Computed values

Calculations on a Ni atom (in C10H10Ni; bonded to 8 C) of reacted NiCp2 (inserted into a surface Si-Si bond) on Si(100)-(2×1) with two H atoms per dimer, one at each end (areal coverage of 0.85 per square nanometer) with PBEsol ΔSCF on r²SCAN+rVV10 geometries (remark: its lab check passed, but had no case like this; its calibration, in a metal, may not carry over; other products may be lower; less sure for a transition metal in a compound) yield a Ni 2p3/2 binding energy (referenced to the vacuum level of the adsorbate-free surface, calibrated to one measured line) of 858.17 eV.

Calculations on the gas-phase dissociative electron attachment e⁻ + Fe(CO)3(NCMe) → Fe(CO)2(NCMe)⁻ + CO (NCMe: acetonitrile) with B2GP-PLYP-D3(BJ)//ωB97X-D3(BJ) (remark: not checked against measurements; the double hybrid and the other functionals disagree; spin-contaminated) yield a 0 K thermochemical threshold energy of 1.28 eV.

With r²SCAN with HSE06 band edges, we obtain for a Rh substitutional on Si in Si2ON2 (space group Cmc2_1, no. 36) (best-case growth conditions for incorporation, μ_Rh = -0.3 eV and μ_Si = -1.69 eV with the elemental standard states as zero) (remark: not converged with the cell's size; not checked against measurements) a formation energy (charge +2, Fermi level at VBM) of 5.10 eV, a formation energy (charge +1, Fermi level at VBM) of 5.00 eV, a formation energy (charge 0, Fermi level at VBM) of 6.67 eV, a formation energy (charge -1, Fermi level at VBM) of 9.73 eV, a formation energy (charge -2, Fermi level at VBM) of 14.06 eV and a formation energy (EF = Eg/2) of 6.42 eV.

With scalar-relativistic PBE0, we obtain for the isolated neutral Y–Xe diatomic system (lowest-energy state found, with respect to the isolated atoms) (remark: not checked against measurements) an interatomic potential energy U(r) at r = 0.35 Å of 8237.4 eV, an interatomic potential energy U(r) at r = 0.4 Å of 5647.8 eV, an interatomic potential energy U(r) at r = 0.45 Å of 4043.4 eV, an interatomic potential energy U(r) at r = 0.5 Å of 3007.3 eV, an interatomic potential energy U(r) at r = 0.6 Å of 1748.5 eV and an interatomic potential energy U(r) at r = 0.7 Å of 1033.2 eV.

With r²SCAN+rVV10, we obtain for a C atom (in C4H10Al; bonded to 2 H, C and Al; C-C 1.54 Å, C-Al 1.97 Å) of the adsorbed product of the step O-H* + AlEt3 → O-AlEt2* + C2H6 on (101)-oriented α-cristobalite SiO2 with a single-silanol surface concentration of 4.9 × 10¹⁴ cm⁻² (areal coverage of 0.61 per square nanometer) (remark: the product may have lower forms) a length of the C–H bond of 1.10 Å and a vertical position with respect to the top non-H surface atom prior to adsorption of 1.7 Å.

With ωB97M-V//ωB97X-D3(BJ), we obtain for the gas-phase ligand exchange Ir(EtCp)(chd) + AlH3 → IrH(chd) + AlH2(EtCp) (chd: 1,3-cyclohexadiene) (remark: not checked against measurements) a relative enthalpy ΔH of the singlet TS in step 1 of 2 at 298 K (separated reactants as zero) of 39.0 kJ mol⁻¹.

With r2SCAN, we obtain for an O atom (bonded to 3 In and 1 Ga; 2.74 Å from the defect) at an O vacancy holding two H (charge +2; as one H on metal and a hydroxyl; the missing O was bonded to 2 In, 1 Ga and 1 Zn; nearest metals Ga at 1.9 Å, In at 2.2 Å, In at 2.6 Å, Zn at 2.6 Å and Zn at 3.5 Å) in amorphous InGaZnO4 of low density (4.75 g/cm³) (remark: not checked against measurements; a learned potential made the glass; without the cell's charged background, about 0.2 eV higher per unit of positive charge; with the core hole its sign may differ) a ΔEB(O 1s, initial state) with respect to the pristine-film O average of 1.44 eV and an initial-state contribution to the O 1s binding energy shift, referenced to the same atom with no defect present of 0.85 eV.

With rev-vdW-DF2, we obtain for the elementary step Al(CH3)2BrCl* + * → Al(CH3)BrCl* + CH3* on Al-terminated Al3Ta(110) (remark: this method missed its lab check; only an estimate, as no saddle converged) a transition-state energy relative to the adsorbed reactant of 0.90 eV.

Calculations on the (10-12) coherent twin boundary in Sc (space group P6_3/mmc, no. 194) with r2SCAN (remark: not checked against measurements) yield a planar fault energy of 148 mJ/m².

With ωB97M-V//r²SCAN+rVV10, we obtain for the reaction SiMe3(NMe2) → SiMe3* + NMe2* (with further changes of bonds; SiMe3(NMe2) = (dimethylamino)trimethylsilane) on a-HfO2 with a surface OH coverage of 6.7 per nm² (lateral cell area: 1.19 nm²) (remark: not checked against measurements; one patch of a glass that a learned potential made; other bonds change too) a reaction energy before product desorption, relative to the separated reactants, with the surface annealed of -1.46 eV.

With r²SCAN on HSE06 geometries, we obtain for a N substitutional on O complexed with H at an interstitial site in anatase (TiO2) (charge +1, spin 1/2, about Cs symmetry, nucleus: N with 1 H at 1.03 Å and 3 Ti at 2.07 to 2.47 Å, part of the defect and with the most spin) (remark: this charge is never the stable one; in a test radical the isotropic part was over 25% off the all-electron value) a ¹⁴N isotropic hyperfine coupling constant of 47.5 MHz and a ¹⁴N anisotropic hyperfine constant b (A∥ = a + 2b) of 37.9 MHz.

With r²SCAN+rVV10, we obtain for 4-atom aluminum cluster on the (111) surface of copper (best structure from the search, no reaction with the substrate) (remark: this method missed its lab check; a larger cell may hold a lower, longer shape) an Eb/n relative to isolated adatoms (positive = attractive) of 0.34 eV, an energy to remove one atom from the cluster as an isolated adatom of 0.53 eV, an energy per atom relative to the bulk metal of 0.07 eV, an Eb/n relative to isolated gas-phase atoms (positive = bound) of 3.67 eV and an E_frag (2 + 2 atoms, fragments adsorbed) of 0.72 eV.

Calculations on the reaction Co* + Cl* + C2H6(g) → Co(C2H5)* + HCl(g) at a top Co atom (originally bonded to 5 Cl) on CoCl2(10-14) slab (lateral cell area of 1.49 nm²) with rev-vdW-DF2//r²SCAN+rVV10 (remark: not checked against measurements; another spin state is close in energy; its electronic state is in doubt) yield an energy change on ligand uptake of 1.35 eV.

With PBEsol on rescaled r²SCAN geometries, we obtain for an isolated 0.78 nm thick (001) slab of MoSi2 (space group I4/mmm, no. 139) (atomic layers: 6, termination: Si on Mo (both surfaces), as-cut outer layer spacing: 1.29 Å, adsorbate: N (ordered, top surface), coverage: 9.7 atoms/nm², temperature: 300 K, current direction: [110]) (remark: not checked against measurements; for the clean film: very sensitive to the Fermi level) a fraction of the adsorbate-free film's ballistic conductance along the same lattice direction of 1.51.

With PBE0-D3(BJ)//ωB97X-D3(BJ), we obtain for the gas-phase dissociative ionization e⁻ + SnF2Br2 → SnF2Br + Br⁺ + 2 e⁻ (remark: not checked against measurements) a 0 K thermochemical threshold energy of 14.73 eV.

With r²SCAN-D4//ωB97X-D3(BJ), we obtain for the gas-phase protolysis RuCp2 + HI → RuCpI + CpH (remark: the same calculation in ωB97M-V missed its lab check on activation energies; the saddle lies below the separated products) an activation enthalpy at 298 K relative to the separated reactants on the singlet surface of 99.8 kJ mol⁻¹.

Calculations on the gas-phase reaction MoOF4 + H2 → Mo(O)HF3 + HF with CCSD(T)//PBE0-D3(BJ) (remark: not checked against measurements) yield a ΔrH(298 K) of 93.7 kJ mol⁻¹.

Calculations on wurtzite Al0.75Sc0.25N containing 16.7 at.% gallium relative to total cations (cell relaxed to zero stress, single Al28Sc12Ga8N48 SQS, lowest-energy polarization inversion path found with no imposed uniformity, 48 f.u.) with r²SCAN+rVV10 (remark: not checked against measurements) yield an energy barrier to polarisation reversal, ΔEb of 79.9 meV per formula unit.

With transition-state theory on r²SCAN+rVV10, we obtain for the reaction Si-O + NH3 → Si-NH2 + H-O of one molecule with one Si-O bond in organosilicate glass (SiCOH) with CH3/Si = 1 (Si22C22O33H66 model) (for one representative 1.62 Å Si–O bond, attacked Si coordinated by 3 O and 1 C, leaving O by 2 Si, Si–O–Si angle 150°) (remark: not checked against measurements; the glass is a bond-switching model; no tunnelling or back reaction) a log10 of the pre-exponential factor in s⁻¹ at 25 °C, including the zero-point contribution of 12.2, a log10 of the first-order rate constant in s⁻¹ at 400 °C for a molecule adjacent to the bond of -0.9, a base-10 logarithm of the per-bond reaction rate in s⁻¹ under equilibrium with the gas phase (p = 1 bar, T = 400 °C) of -6.1, a log10 of the pre-exponential factor in s⁻¹ at 400 °C, including the zero-point contribution of 11.7, a log10 of the first-order rate constant in s⁻¹ at 900 °C for a molecule adjacent to the bond of 4.3 and a base-10 logarithm of the per-bond reaction rate in s⁻¹ under equilibrium with the gas phase (p = 1 bar, T = 900 °C) of -1.1.

With r2SCAN, we obtain for an O atom (neighbours Zn at 1.97 Å (which has 3 O), Zn at 2.00 Å (4 O), Zn at 2.09 Å (4 O), In at 2.10 Å (5 O); 2.43 Å from the defect) at an O vacancy (charge 0; the missing O was bonded to 2 In and 2 Zn; nearest metals Zn at 1.7 Å, In at 2.0 Å, Zn at 2.3 Å, In at 2.5 Å and In at 3.2 Å) in amorphous In-Ga-Zn oxide (In:Ga:Zn = 3:1:2) (remark: such values missed their lab check; a learned potential made the glass; it may ionize in a larger cell; the sign means little, as η is near 1) a ¹⁷O NMR quadrupolar coupling parameter C_Q of -2.41 MHz and an asymmetry parameter η of the electric field gradient tensor of 0.98.

With PBEsol, we obtain for the vacancy-mediated Y self-diffusion jump in Al2Y (space group Fd-3m, no. 227) (jump vector (-0.25, 0.25, 0.25) in fractional coordinates, jump length 3.4 Å) (remark: not checked against measurements) a forward hop barrier of 0.68 eV.

Calculations on an inhibitor layer of butanoic acid (bound by nPrCOOH → C4H7O2* + ½ H2) on clean (0001) surface of ruthenium (lateral cell area: 1.57 nm²) with rev-vdW-DF2//r²SCAN+rVV10 (remark: r2SCAN+rVV10 missed its lab check on layers' densities and losses) yield an incremental reaction energy per molecule from 0 to 0.6 molecules per nm² of -1.46 eV, an incremental reaction energy per molecule from 0.6 to 1.3 molecules per nm² of -1.55 eV, an incremental reaction energy per molecule from 1.3 to 1.9 molecules per nm² of -1.52 eV, an incremental reaction energy per molecule from 1.9 to 2.5 molecules per nm² of -1.65 eV, an incremental reaction energy per molecule from 2.5 to 3.8 molecules per nm² of -1.47 eV and an incremental reaction energy per molecule from 3.8 to 4.4 molecules per nm² of -1.75 eV.

With a collision-limit estimate on r²SCAN-D4//PBE0-D3(BJ) with Lindemann falloff, we obtain for the gas-phase reaction MoO2Br2 → MoOBr2 + O (remark: not checked against measurements) a log10 of the upper-bound first-order rate constant (s⁻¹) at 300 °C under 100 Pa of N2 of -38.9.

Calculations on anion-substituted rock-salt Al0.83Sc0.17N with O on 6.25% of the anion sublattice and compensating vacancies on 2.08% of the cation sublattice (fully relaxed Al39Sc8N45O3 supercell, one special quasi-random structure) with r²SCAN+rVV10 yield a CN_eff(O) of 4.5 and a mean interatomic distance from O to its bonded neighbors of 2.028 Å.